DFT results

compound	space group	case	functional	result
Mg<sub>2</sub>Cd<sub>3</sub>S<sub>4</sub>Te	R3m	(11-20) surface, 4.2-Å-thick slab	optB88-vdW	valence band maximum below the vacuum level 5.95 eV
SrCa2O3	P-3m1	(10-10) surface, 6.0 Å film	DFT (r2SCAN)	surface energy γ 1.96 J/m2